HSE06 (partly with r2SCAN force constants) + T-matrix and Boltzmann transport predicts that Sn on B's site in cubic BAs (F-43m) (charge +1, no free-carrier scattering) (remark: the same calculation in r2SCAN missed its lab check on dopants that give free carriers; from a small supercell, whose images affect the defect strongly) has a lattice contribution to the thermal conductivity at 300 K with 1 × 10¹⁷ defects per cm³ of 1580 W/m-K, a κph (T = 300 K, n_def = 1 × 10¹⁸ cm⁻³) of 1310 W/m-K, a phononic thermal conductivity at 300 K with 1 × 10¹⁹ defects per cubic centimetre of 567 W/m-K, a κ_latt(300 K) at a defect concentration of 1×10²⁰ cm⁻³ of 146 W/m-K and a kL (300 K, defect conc. 1e21 cm⁻³) of 44.2 W/m-K.
rev-vdW-DF2//r2SCAN+rVV10 gives the reaction N-H* + MoCl5 → N-MoCl4* + HCl at a full inhibitor layer of 1,2,4-triazole (bound by triazole + NH2* → C2H2N3* + NH3; 3.4 per nm²), less one molecule per cell, on a-Si3N4 with an areal density of 4.3 per nm² for NH2 and 4.3 per nm² for NH (1.16 nm² supercell) (remark: not checked against measurements; its edge-sharing tetrahedra may be unusually reactive; one patch of a glass that a learned potential made; the slab has a lower form) a final-state energy with products adsorbed, relative to reactants at infinite separation of -0.28 eV and a ΔEr for non-interacting reactants going to non-interacting products of -0.07 eV.
TASK on r2SCAN geometries gives Si-doped GaN (P63mc, 2.78% of N sites substituted, 1.2×10²¹ cm⁻³) (neutral dopants on a regular lattice, r2SCAN cell of the dopant-free crystal, SOC off) (remark: not checked against measurements) a calculated band gap Eg of the undoped host of 2.987 eV.
r2SCAN+rVV10 gives ZB AlN containing 16.7% calcium and 16.7% titanium (cation basis) (unstressed, disorder represented by a single Al32Ca8Ti8N48 quasirandom cell) (remark: not checked against measurements) an energy relative to the wurtzite phase of 77.8 meV per formula unit.
PBEsol gives the step along [010] on the (100) surface of Mo (Im-3m) (unreconstructed, one layer high, from the vicinal (701) surface with terraces 10.9 Å wide) (remark: the same calculation in r2SCAN+rVV10 missed its lab check; not converged with the slab's thickness or the k-mesh) a formation energy per step-edge period of 43 meV and a step energy per unit length of 13.7 meV/Å.
r2SCAN with semicore states predicts that an O atom (bonded to 3 In at 2.07 to 2.17 Å) in amorphous indium gallium zinc oxide with an atomic ratio of In:Ga:Zn = 2:1:1 (pristine, quenched model 1) (remark: such values missed their lab check; a learned potential made the glass) has a ¹⁷O quadrupolar coupling constant C_Q of 4.31 MHz.
HSE06 predicts that interstitial Ru in B-Nb2O5 (C2/c) (remark: a lower state may be missing; this method missed its lab check on levels) has a zero-phonon line energy E_ZPL for capture of an electron by the defect with charge +4 of 2.25 eV, a reorganisation energy λ for electron capture by a centre of charge +4 of 0.85 eV, a mean phonon energy ħω for electron capture at q = +4 of 74 meV, a lower bound on the HR factor for electron capture at charge +4 of 11.5, a classical barrier for nonradiative electron capture in the +4 charge state of 0.59 eV and a peak emission energy Eem for electron capture at charge +4 (if radiative) of 1.41 eV.
ωB97M-V//ωB97X-D3(BJ) gives gaseous PCl2 (name: phosphorus dichloride) a P 3p AO contribution to the excess-electron MO (optimized anion) of 83 %, a Cl 3p AO contribution to the excess-electron MO (optimized anion) of 15 % and an RMS orbital radius of the additional electron in the relaxed negative ion of 1.7 Å.
ωB97M-V//ωB97X-D3(BJ) predicts that gaseous Si(nBu)F3 (name: butyltrifluorosilane) has a change in cation energy upon geometry optimization from the neutral structure of -1.01 eV.
PBEsol gives the step along [1-10] on the (110) surface of WSi2 (C11b structure, unreconstructed, one layer high, from the vicinal (3 3 -2) surface with terraces 11.7 Å wide, lowest-energy edge termination in PBEsol at midway chemical potentials, whose least coordinated atom is Si with 5 neighbours, with 1 more Si atom per period than the crystal and its terraces would have, for the Si atom with 7 neighbours within 3.13 Å) a z − z_bulk (z along the outward normal of the vicinal surface) of -0.05 Å and an average relative bond-length change Δd/d_bulk of -1.5 %.
CCSD(T)//ωB97X-D3(BJ) gives the gas-phase electron-impact dissociative ionization e + BH(NH3) → B(NH3)⁺ + H + 2e (remark: not checked against measurements; a ground state's spin is unsure; spin-contaminated) a thermochemical threshold at 0 K of 9.34 eV.
rev-vdW-DF2 predicts that SiI2N(C(CH3)(NCH3))(CH3) adsorbed on Ni/Si-terminated NiSi(010) (axes b < a < c) (remark: this method missed its lab check) has an E_f vs. CH4(g), NH3(g), SiH4(g), HI(g) and H2(g) of -0.18 eV.
rev-vdW-DF2 predicts that adsorbed SiO on Si-terminated C54-TiSi2(111) (remark: this method missed its lab check on binding energies) has a ΔG_ads (harmonic approximation, 200 °C, 10 Pa) of -1.04 eV, a ΔG_ads (harmonic approximation, 300 °C, 10 Pa) of -0.79 eV and a ΔG_ads (harmonic approximation, 400 °C, 10 Pa) of -0.54 eV.
B2GP-PLYP-D3(BJ)//ωB97X-D3(BJ) predicts that the gas-phase dissociative ionization e⁻ + SiH2 → SiH + H⁺ + 2 e⁻ (remark: not checked against measurements) has a thermochemical threshold at 0 K of 16.72 eV.
transition-state theory on r2SCAN+rVV10 predicts that the etch step (*Ge)Ge(OH)3 + H2O(g) + H2O(g) → *GeH + Ge(OH)4(g) + H2O(g) (H2O breaking the last Ge-Ge back bond, with a second H2O as the proton's relay; once the site has reacted with 2 H2O) on Si0.5Ge0.5(100) 2×1 with a single H bonded to each dimer atom (1.22 nm² surface cell) (remark: this method missed its lab check on barriers; a higher saddle may lie on the way; a lower path may exist; one random arrangement of the alloy) has a log10 k (k in s⁻¹) at 25 °C, starting from the adsorbed state of -16.5, a log10 k (k in s⁻¹) at 250 °C, starting from the adsorbed state of -4.5 and a log10 k (k in s⁻¹) at 600 °C, starting from the adsorbed state of 1.9.
scalar-relativistic r2SCAN predicts that an isolated Rb⁰–Tl⁰ atom pair (lowest-energy state found, ratio of the interatomic potential to the unscreened nuclear repulsion) (remark: not checked against measurements; lacks spin-orbit coupling, which matters here) has a screening function χ at an internuclear separation of 3 Å of -1.74e-05.
r2SCAN+rVV10 predicts that Ge:ZrO2, monoclinic P21/c, with Ge on 3.12% of cation sites and uncompensated V_O on 1.56% of O sites (unstressed, disorder represented by a single Zr31GeO63 quasirandom cell) (remark: not checked against measurements) has a shortest pseudocubic lattice parameter of 5.124 Å, an intermediate pseudocubic lattice constant of 5.238 Å and a longest edge of the pseudocubic cell of 5.298 Å.
HSE06 gives V_GaH_3 near the interface of amorphous Al2O3 on amorphous InGaZnO4 (0.4 Å deep in a-InGaZnO4, measured from interface 1) (remark: one site in one model) a net spin magnetic moment in charge state +3 of 1 Bohr magnetons and a largest Hirshfeld atomic magnetic moment, on O, in charge state +3 of 0.54 Bohr magnetons.
r2SCAN+rVV10//rev-vdW-DF2 predicts that the reaction Al(hfac)I2* → AlI2* + hfac* on Al-terminated θ-CuAl2(001) (hfac: hexafluoroacetylacetonate) (remark: this method puts whole depositions too far uphill; an adsorbate has partly split; the surface itself rearranges) has a ΔrE for separately adsorbed species of 0.00 eV.
r2SCAN+rVV10//rev-vdW-DF2 predicts that the loss of one H atom from adsorbed NHNH to the Ir(111) surface, leaving NHN* and H* (remark: not checked against measurements) has a ΔrE for separately adsorbed species of -0.12 eV.
one-shot HSE06 on r2SCAN+rVV10 orbitals and geometries gives a free-standing (100) slab of tetragonal (P42/nmc) HfO2 with 8 cation layers (indices based on a 3.6 × 3.6 × 5.2 Å unit cell, F substituted for 3 O per 37 Å² on each face, 2 F per O removed) (remark: not checked against measurements; it may have no barrier to the lower form; only metastable; the k-mesh can miss a band edge) a surface ionization potential on the side where the vacuum level lies higher of 10.71 eV, an IE (lower-E_vac face) of 10.53 eV, a χ (face with higher E_vac) of 4.54 eV, an EEA on the low-vacuum-level side of the slab of 4.36 eV and a calculated energy band gap (counting any surface states) of 6.17 eV.
HSE06 on r2SCAN geometries predicts that a Ga atom (bonded to 4 O at 1.80 to 1.95 Å) in low-density amorphous InGaZnO4 (5.24 g/cm³) (pristine, quenched model 5) (remark: such values missed their lab check; a learned potential made the glass) has a ⁷¹Ga quadrupolar coupling constant C_Q of 25.5 MHz.
HSE06-D3(BJ)//r2SCAN+rVV10 gives the reaction BCl3(g) + H* → BCl2* + HCl(g) (exchange with a surface group; the two bonds swap partners) at a surface Ge atom on H/Ge(111) (1.25 nm² surface cell) (remark: not checked against measurements) a reactant adsorption energy (negative if bound) of -0.35 eV, an energy change on going from the separated reactants to the separated products of 0.39 eV, a reaction energy to the adsorbed product state, referenced to the separated reactants, before desorption of 0.18 eV and an E_des (product) of 0.21 eV.
a mean-field microkinetic model on optB88-vdW//rev-vdW-DF2 (worse than guessing on published processes) gives thermal ALD of RhSi on Si-terminated MnP-type RhSi(011) (axes b < a < c) from RhF6, then Si3H8 (doses: 10 Pa for 2 s then 100 Pa for 10 s, with 5 s purges) (remark: this model missed its lab check; some by-products' volatility is assumed; saturation is unsure, as dense layers rebuild the surface; a dose's limit may be the assumed depth at some temperatures) a T_min of the ALD window (scan range 50–400 °C) of 50 °C and an upper temperature limit of the ALD window (scanned from 50 to 400 °C) of 400 °C.